Calculations on the (001) face of Al3O4(OH) in P1 with DFT-r2SCAN yield a specific surface energy of 0.23 J/m².
With DFT-r2SCAN, we obtain for the PtIn (010) surface in C2/m a specific surface energy of 1.09 J/m².
Calculations on the Mg4Pd7Bi (001) surface in P4/nmm with DFT-PBEsol yield a specific surface energy of 0.24 J/m².
With DFT-r2SCAN, we obtain for the Ta2Os (105) surface in I4/mmm a specific surface energy of 2.93 J/m².
Calculations on the TbSbTe (001) surface in P4/nmm with r2SCAN+rVV10 yield a specific surface energy of 0.52 J/m².
With r2SCAN+rVV10, we obtain for the Ba3SrC6 (010) surface in P-1 a specific surface energy of 0.63 J/m².
Calculations on the RuIrSbTeS2 (010) surface in P2_1 with r2SCAN+rVV10 (remark: may be polar) yield a specific surface energy of 1.39 J/m².
Calculations on the (110) surface of Fe6Ga2N in Fm-3m with DFT-r2SCAN yield a specific surface energy of 1.72 J/m².
With r2SCAN+rVV10, we obtain for the (10-10) surface of HgCd2 in P-3m1 a specific surface energy of 0.66 J/m².
With r2SCAN+rVV10, we obtain for the PbLu2Se4 (100) surface in Pnma a specific surface energy of 0.66 J/m².
Calculations on the Mg3Ga3N5 (0001) surface in R3m with DFT-r2SCAN (remark: may be polar) yield a specific surface energy of 1.70 J/m².
With DFT-r2SCAN, we obtain for the (100) surface of ZnBeSe2 in Pmc21 a specific surface energy of 0.40 J/m².
With r2SCAN+rVV10, we obtain for the Sb2TeSe2 (201) surface in Pnma a specific surface energy of 0.28 J/m².
With DFT-r2SCAN, we obtain for the anti-K2NiF4-type Ca4As2O (103) surface a specific surface energy of 0.93 J/m².
With DFT-r2SCAN, we obtain for the L21 Ru2TiAl (210) surface a specific surface energy of 2.68 J/m².
Calculations on the La2NiP (010) surface in Cmcm (spin-paired calculation) with DFT (LDA) yield a specific surface energy of 0.74 J/m².